{"compound": "clean Ru(0001) vs. amorphous SiO₂ with 4.1 OH/nm²", "system": "initial uptake of tricarbonyl(2,3-dimethylbutadiene)ruthenium after the inhibitor bis(dimethylamino)dimethylsilane (100 Pa; a layer with a one-molecule gap in each cell wherever it stays), precursor at 10 Pa", "method": "transition-state theory on r2SCAN+rVV10 (no better than guessing on published processes)", "remark": "this method missed its lab check on sticking probabilities; first steps on ideal surfaces, not a film's selectivity; one patch of a glass that a learned potential made; the slab has a lower form; this approach missed its lab check on selectivity; uptake on Ru(0001) may be too high; uptake on SiO2 may be too high", "log10 of the Ru(0001)/SiO₂ uptake rate ratio at 150 °C": 23.7, "log10 of the Ru(0001)/SiO₂ uptake rate ratio at 250 °C": 20.6, "log10 of the Ru(0001)/SiO₂ uptake rate ratio at 350 °C": 18.5}